Computed values

DFT (PBE) predicts that Ti3Hg (space group Pm-3m) has a density of states within about 0.2 eV of the Fermi level of 1.288 states/eV per atom, a mean Fermi velocity of 2.109 10⁵ m/s, a shear modulus (Hill average) of 48.65 GPa, a Young's modulus (Hill average) of 128.0 GPa, an elastic constant C11 of 162.6 GPa and an elastic constant C12 of 92.17 GPa. rev-vdW-DF2 gives ZrSnSe4 (space group P2/m) (fixed TiSnSe4 cell) a density of states within about 0.2 eV of the Fermi level of 0.262 states/eV per atom. optB88-vdW gives ZnO (space group P42/mmc) (remark: doubtful) a density of states within about 0.2 eV of the Fermi level of 0.030 states/eV per atom. DFT (PBE) predicts that ordered W0.25Mo0.75 (space group P2/m) (+1.5% equibiaxial strain in (001)) has a density of states within about 0.2 eV of the Fermi level of 0.579 states/eV per atom. DFT (PBE) predicts that eta2-AlCu ((100)-plane biaxial strain: +2.4%, cell clamped out of plane) has a density of states within about 0.2 eV of the Fermi level of 0.228 states/eV per atom and a mean in-plane stress, positive in tension of 5.596 GPa. BLYP gives Ru2CoNi (space group P3m1) a density of states within about 0.2 eV of the Fermi level of 1.200 states/eV per atom, a mean Fermi velocity of 3.148 10⁵ m/s, a spin polarisation near the Fermi level of -19.11 % and a largest spin moment on one atom of 1.399 μB. DFT (PBEsol) predicts that Ti2HfCN2 (space group P3m1) has a density of states within about 0.2 eV of the Fermi level of 0.363 states/eV per atom. PBE+D3(BJ) predicts that WVS4 (space group P-6m2) has a density of states within about 0.2 eV of the Fermi level of 0.312 states/eV per atom, a spin polarisation near the Fermi level of -36.21 % and a largest spin moment on one atom of 0.678 μB.